the reaction P2* → 2 P* on Si-terminated IrSi(011) (axes b < a < c) / RPBE//rev-vdW-DF2 / ETS − EIS, with the adsorbed reactant as initial state: 0.87 eV
clean W(110) surface, reaction ZrCp(NMe2)3 → Zr(C5H5)(NMe2)2* + NMe2* (ZrCp(NMe2)3 = (cyclopentadienyl)tris(dimethylamido)zirconium), slab cell with a surface area of 1.13 nm² / rev-vdW-DF2//r²SCAN+rVV10 (remark: r2SCAN+rVV10 missed its lab check on barriers; crowded by its periodic images) / transition-state energy relative to the separated reactants: -2.68 eV
an O vacancy with added F near the interface of amorphous Al2O3 on amorphous SiO2, 1.2 Å into the amorphous Al2O3 from interface 1 / r2SCAN meta-GGA (remark: one site in one model; a nearby site is lower; a lower state of another sort isn't counted; includes a wider rearrangement of the stack; a lower structure may be missing; not checked against measurements) / passivation energy with respect to molecular F₂ for EF at midgap of amorphous Al₂O₃ (exothermic < 0): -5.66 eV / reaction energy for passivating the defect with HF and liberating 1/2 H₂, Fermi level at the middle of the amorphous Al₂O₃ band gap (exothermic negative): -2.84 eV
gaseous MoCl5(NHMe2), name: pentachloro(dimethylamine)molybdenum / ωB97X-D3(BJ) / maximum Hirshfeld spin population on a single Cl atom: 0.05 / Hirshfeld spin population on the dimethylamine ligand: 0
InGaZnO₄ in the amorphous state, O atom (bonded to 1 In and 3 Zn; 2.95 Å from the defect) at an O vacancy holding one H (charge +1; as H on metal; the missing O was bonded to 2 Ga and 1 Zn; nearest metals Ga at 1.8 Å, Zn at 2.0 Å, Ga at 2.8 Å, Zn at 3.2 Å and In at 3.3 Å) / HSE06 on r²SCAN geometries (remark: such values missed their lab check; a learned potential made the glass; the sign means little, as η is near 1) / C_Q(¹⁷O): -2.23 MHz
SiO₂ in the amorphous state, reaction Si-O + H2 → Si-H + H-O of one molecule with one Si-O bond, 3-bond average, typical sites / r²SCAN+rVV10 (remark: this method missed its lab check on reaction energies; a learned potential made the glass) / reaction energy ΔE referenced to the isolated molecule and the bare glass, negative if favorable: 1.50 eV
gaseous iPr-fmd⁺, rearranged, cation of: the neutral radical of the N,N'-diisopropylformamidinato ligand / ωB97M-V//ωB97X-D3(BJ) / multiplicity of the most stable spin state: 1
amorphous In-Ga oxide (In:Ga = 1:1), In atom (bonded to 5 O; 3.75 Å from the defect) at an O vacancy holding one H (charge +1; as H on metal; the missing O was bonded to 2 In and 1 Ga; nearest metals Ga at 1.7 Å, In at 2.1 Å, In at 2.8 Å, Ga at 3.1 Å and Ga at 3.2 Å) / r2SCAN meta-GGA (remark: such values missed their lab check, which had only other elements; a learned potential made the glass) / ¹¹⁵In quadrupole coupling C_Q (eQV_zz/h): -164 MHz / asymmetry parameter η of the electric field gradient tensor: 0.67
regular homopolar Ge-Ge bond near the GeO₂/Ge(001) interface, 1.1 Å into the Ge from interface 1, total charge 0, reaction: Ge-Ge + H2 → Ge-H + H-Ge / HISS (remark: one path at one site in one model; not checked against measurements) / Ea,rev: 1.84 eV
amorphous TiO₂ surface with an OH density of 4.1 nm⁻², reaction O-H* + MoF6 → O-MoF5* + HF (with that O pulled off the surface in the product's settled form), supercell area 1.46 nm², p_gas = 10 Pa / transition-state theory on HSE06-D3(BJ)//r²SCAN+rVV10 (remark: r2SCAN+rVV10 missed its lab check on sticking probabilities; a higher saddle may lie on the way; an unconfirmed saddle; one patch of a glass that a learned potential made; with estimated vibrations) / kB T² d ln k/dT for the reaction from the adsorbed state at 250 °C: 0.58 eV / log10(k/s⁻¹) from the adsorbed state at 250 °C: 8.6 / base-10 logarithm of the reverse rate coefficient in s⁻¹ at 250 °C: 10.6 / log10 of the reaction probability at 250 °C: -2.5
α-germanium, La at a substitutional site / r2SCAN meta-GGA / lanthanum Bader net charge at a total defect charge of +1: 1.48 e / lanthanum Bader net charge at a total defect charge of 0: 1.49 e / lanthanum Bader net charge at a total defect charge of -1: 1.49 e
GaMe3 adsorbed on bare β-Ga2O3(010), adsorbed without dissociation, 0.73/nm² / r²SCAN+rVV10 (remark: the surface is metastable, as it has a lower form; at best metastable, as a reacted form is lower in r2SCAN+rVV10) / energy cost of deforming the surface to its adsorbed geometry: 0.23 eV / E_def(adsorbate): 0.37 eV / adsorbate-surface interaction energy E_int at the adsorbed geometry: -2.13 eV / change in nonlocal dispersion energy on adsorption: -0.45 eV
the reaction CH3* → CH2* + H* on Ir(211) / optB88-vdW//rev-vdW-DF2 (remark: not checked against measurements) / energy change of the surface reaction, each species adsorbed on its own: -0.43 eV
Au on Pt's site beside a vacancy of Se in free-standing monolayer 1T-PtSe2 / r²SCAN+rVV10 with spin–orbit coupling (remark: an unsure charge correction; such values missed their lab check) / ε(+2/+1) − Ev: -0.94 eV / Ec − ε(+2/+1): 2.34 eV / charge-state transition energy E(+2/+1) on the absolute vacuum scale: -6.70 eV
gas-phase dissociative electron attachment e⁻ + Hdmamp → (CH3)2NCHC(CH3)2OH + H⁻, parent molecule: 1-dimethylamino-2-methyl-2-propanol / B2GP-PLYP-D3(BJ)//ωB97X-D3(BJ) (remark: not checked against measurements) / reaction threshold energy from thermochemistry at 0 K: 3.31 eV
the 180° domain wall on (110) in polar orthorhombic (Pca21) Hf0.5Zr0.5O2, with the tetragonal pattern reversed and the polar layers in register, cations ordered in planes that alternate along c / r²SCAN+rVV10 (remark: not checked against measurements) / calculated energy gap (of a single domain, on the supercell's k-mesh): 4.52 eV / calculated energy gap (with the walls, on the supercell's k-mesh): 4.54 eV / valence band maximum relative to that of a single domain: -0.02 eV / CBM shift with respect to the single domain: 0.00 eV
clean Cu(100) surface, reaction SiMe3(NMe2) → SiMe3* + NMe2* (SiMe3(NMe2) = (dimethylamino)trimethylsilane), slab cell with a surface area of 1.01 nm² / RPBE//r²SCAN+rVV10 (remark: not checked against measurements) / energy of the adsorbed products relative to the separated reactants: 1.38 eV
gas-phase dissociative electron attachment e⁻ + Si(NMe2)(OMe) → Si(NMe2)⁻ + OCH3 / B2GP-PLYP-D3(BJ)//ωB97X-D3(BJ) (remark: not checked against measurements; a ground state's spin is unsure) / reaction threshold energy from thermochemistry at 0 K: 4.49 eV
loss of I⁻ from CBrI on gas-phase electron attachment to leave neutral CBr / PBE0-D3(BJ)//ωB97X-D3(BJ) (remark: not checked against measurements) / reaction threshold energy from thermochemistry at 0 K: -0.88 eV
B-tantalum pentoxide, W interstitial / DD-RSH-CAM (remark: a lower state may be missing; spin-orbit coupling matters here, and is left out; less sure for a partly filled d or f shell; a charge may not be stable; this method missed its lab check) / ε(+5/+4) − Ev: 3.58 eV / Ec − ε(+5/+4): 2.07 eV / ε(+4/+3) − Ev: 3.76 eV / Ec − ε(+4/+3): 1.89 eV / ε(+3/+2) − Ev: 4.11 eV / Ec − ε(+3/+2): 1.54 eV
gas-phase dissociation AsH2(OSiMe3) → AsH2 + OSiMe3 / ωB97M-V//ωB97X-D3(BJ) (remark: not checked against measurements) / 0 K bond dissociation energy: 3.40 eV
gaseous ZnC5H13NO in the saturated vapor over solid Zn4(dmae)4(Me)4, molecular solid, space group: P42/n, formula units per primitive cell: 2 / r²SCAN-D4//rev-vdW-DF2 (remark: the same calculation in rev-vdW-DF2 missed its lab check on differences between like compounds; melting and decomposition are ignored; this method overstates metal-organics' vapor pressures, on average over tenfold) / vapor mole fraction yi at P_sat = 1 Torr: 0.057
P on Si's site with added H near the interface of HfO2/SiO2 on Si0.75Ge0.25(001) strained to Si, 3.1 Å below interface 1 on the Si₀.₇₅Ge₀.₂₅ side, top SiO₂/Si₀.₇₅Ge₀.₂₅(001) interface / r2SCAN meta-GGA (remark: one site in one model; the passivant doesn't stay bonded at the defect; not checked against measurements) / binding energy (positive if bound) relative to interstitial H 6.6 Å into the Si0.75Ge0.25 (Fermi level at the VBM of Si0.75Ge0.25): 0.44 eV / binding energy (positive if bound) relative to interstitial H 6.6 Å into the Si0.75Ge0.25 (Fermi level at mid-gap of Si0.75Ge0.25): 1.01 eV / binding energy (positive if bound) relative to interstitial H 6.6 Å into the Si0.75Ge0.25 (Fermi level at the CBM of Si0.75Ge0.25): 1.03 eV
(001) SnF₄, reaction Sn* + 4 F* + HNMe2(g) → Sn vacancy + SnF3(NMe2)(g) + HF(g) at a top Sn atom (originally bonded to 6 F), A = 1.65 nm² per surface cell / HSE06-D3(BJ)//r²SCAN+rVV10 (remark: r2SCAN+rVV10 missed its lab check on which materials etch) / overall ΔE per removed atom: 4.29 eV